Formula  Space group  System  Method  Remark  Result
Ti2PtAl3  Cmmm  -  rMS-RPBEl  -  density of states within about 0.2 eV of the Fermi level 0.630 states/eV per atom
Ca2MgPd2  Immm, No. 71  -  HSE06  -  density of states within about 0.2 eV of the Fermi level 0.334 states/eV per atom
Zr3FeN(110)  Cmcm, No. 63  12.5 Å thick film  r2SCAN  -  density of states within about 0.2 eV of the Fermi level 0.689 states/eV per atom
Zr5Zn  P4/mmm, No. 123  -  HSEsol  -  density of states within about 0.2 eV of the Fermi level 1.015 states/eV per atom
Heusler TaCo2Ga  -  -  MS-B86bl  -  density of states within about 0.2 eV of the Fermi level 0.204 states/eV per atom; mean Fermi velocity 4.823 10⁵ m/s; spin polarisation near the Fermi level 99.99 %; largest spin moment on one atom 1.092 μB
Heusler TiPd2Sn(110)  Fm-3m, No. 225  6.8 Å thick film  r2SCAN+D3(BJ)  -  density of states within about 0.2 eV of the Fermi level 0.886 states/eV per atom
MgZr3N4(100)  I4/mmm, No. 139  11.3 Å thick film  HSE06  -  density of states within about 0.2 eV of the Fermi level 0.222 states/eV per atom
cuprous oxide (Cu2O)  P43212, No. 96  (101) facet, 3.5 Å thick film  BEEF-vdW  -  density of states within about 0.2 eV of the Fermi level 0.671 states/eV per atom
Ni2Cu(001)  I41/amd, No. 141  15.7 Å thick film  PBEsol  -  density of states within about 0.2 eV of the Fermi level 1.256 states/eV per atom; largest spin moment on one atom 0.594 μB
ScTi4In5(110)  P4/mmm, No. 123  8.5 Å thick film  PBEsol  -  density of states within about 0.2 eV of the Fermi level 1.075 states/eV per atom
CuZnBi  Cmcm, No. 63  -  r2SCAN  -  density of states within about 0.2 eV of the Fermi level 0.260 states/eV per atom
ScTiAg4  P4/mmm, No. 123  -  PBEsol  -  density of states within about 0.2 eV of the Fermi level 0.457 states/eV per atom; spin polarisation near the Fermi level 13.96 %; shear modulus (Hill average) 34.95 GPa; Young's modulus (Hill average) 95.45 GPa; elastic constant C11 134.5 GPa; elastic constant C12 128.7 GPa
Zr2CoGa3  P63/mmc  (10-10) surface, 4.5 Å film  EV93  -  density of states within about 0.2 eV of the Fermi level 0.903 states/eV per atom; largest spin moment on one atom 1.069 μB
YCo2Si2(100)  I4/mmm, No. 139  5.7 Å thick film  SCAN+rVV10  doubtful  density of states within about 0.2 eV of the Fermi level 0.733 states/eV per atom
Pt3Te2(10-10)  R32, No. 155  7.8 Å thick film  r2SCAN  -  density of states within about 0.2 eV of the Fermi level 0.397 states/eV per atom
Co3Ag2Al(100)  C2/m, No. 12  8.1 Å thick film  r2SCAN  -  density of states within about 0.2 eV of the Fermi level 0.642 states/eV per atom; spin polarisation near the Fermi level -44.94 %; largest spin moment on one atom 1.940 μB